## Sc3C (R-3m, No. 166)
r2SCAN+rVV10 results
volume: 19.8 Å³/atom